Calculated properties

cadmium telluride, vacancy on the tellurium sublattice, charge +2, atom: Cd with 3 Te at 2.76 Å, 3.6 Å from the defect
functional: HSE06 ΔSCF on r²SCAN geometries
remark: such values missed their lab check, which had only other elements
binding-energy shift of the Cd 3d photoemission peak from its position in the defect-free material: 0.98 eV

monoclinic hafnia, cadmium atom occupying a hafnium lattice site, charge 0, atom: Cd with 6 O at 2.14 to 2.42 Å, part of the defect
functional: HSE06 ΔSCF on r²SCAN geometries
remark: such values missed their lab check, which had only other elements
ΔE_B(Cd 3d) relative to Cd_Hf (q = -2): 0.70 eV